{"formula": "rhombohedral ordered Hg0.5Mg0.5Se0.5Te0.5", "sg": "#160", "xc": "PET-MAD-S 1.6+D3(BJ) (machine-learned potential)", "lowest zone-centre optic mode frequency (negative when imaginary) [cm^-1]": 36.44}
{"formula": "LaLuO3", "sg": "R-3c", "xc": "MACE-MPA-0 (machine-learned potential)", "lowest zone-centre optic mode frequency (negative when imaginary) [cm^-1]": -118.5}
{"formula": "MgHg2O3", "sg": "Cmc21", "xc": "DFT-PBEsol", "lowest zone-centre optic mode frequency (negative when imaginary) [cm^-1]": 32.48}
{"formula": "WC-type NbN", "sg": "#187", "case": "uniaxial strain ε = +1% along [0001]", "xc": "DFT-PBE", "lowest zone-centre optic mode frequency (negative when imaginary) [cm^-1]": 502.7}
{"formula": "wurtzite AlAs", "xc": "PET-MAD-S 1.6 (machine-learned potential)", "lowest zone-centre optic mode frequency (negative when imaginary) [cm^-1]": 76.94}
{"formula": "orthorhombic ZnCaAsI", "sg": "#25", "xc": "MACE-MPA-0 (machine-learned potential)", "lowest zone-centre optic mode frequency (negative when imaginary) [cm^-1]": 15.56}
{"formula": "trigonal ZnMg2O3", "sg": "#164", "case": "uniaxial strain ε = -1% along [0001]", "xc": "DFT-PBEsol", "lowest zone-centre optic mode frequency (negative when imaginary) [cm^-1]": 145.6, "one-third of the trace of the high-frequency dielectric tensor": 3.710, "long-wavelength index of refraction (isotropic average)": 1.926, "signed birefringence (nε − nω)": -0.026}
{"formula": "orthorhombic In2NP", "sg": "#26", "case": "uniaxial strain ε = +2% along [100]", "xc": "r2SCAN+rVV10", "lowest zone-centre optic mode frequency (negative when imaginary) [cm^-1]": 60.43}
{"formula": "CTiO4", "sg": "I41/amd", "xc": "DFT-PBE", "lowest zone-centre optic mode frequency (negative when imaginary) [cm^-1]": 112.8, "one-third of the trace of the high-frequency dielectric tensor": 6.220}
{"formula": "rhombohedral NbMoCN", "sg": "#160", "xc": "DFT-PBEsol", "lowest zone-centre optic mode frequency (negative when imaginary) [cm^-1]": 160.6}
{"formula": "In4GaBSb6", "sg": "Cm", "xc": "PET-OMAD-S (machine-learned potential)", "lowest zone-centre optic mode frequency (negative when imaginary) [cm^-1]": 31.43}
{"formula": "tetragonal AsGa2AlP4", "sg": "#115", "xc": "MACE-MPA-0 (machine-learned potential)", "lowest zone-centre optic mode frequency (negative when imaginary) [cm^-1]": -38.18}
{"formula": "rhombohedral ordered Sn0.6Si0.4", "sg": "#160", "xc": "GFN1-xTB (tight binding)", "lowest zone-centre optic mode frequency (negative when imaginary) [cm^-1]": 17.99}
{"formula": "CuPt-ordered In0.5Ga0.5Sb", "sg": "#160", "case": "-1.2% equibiaxial strain in (0001)", "xc": "DFT-PBE", "lowest zone-centre optic mode frequency (negative when imaginary) [cm^-1]": 34.63}
{"formula": "trigonal ordered MgS0.5Te0.5", "sg": "#156", "case": "-1.2% equibiaxial strain in (11-20)", "xc": "PET-OMAD-S (machine-learned potential)", "lowest zone-centre optic mode frequency (negative when imaginary) [cm^-1]": 55.64}
{"formula": "cubic Cr2CdTe4", "sg": "#227", "xc": "SevenNet-l3i5 (machine-learned potential)", "lowest zone-centre optic mode frequency (negative when imaginary) [cm^-1]": 55.15}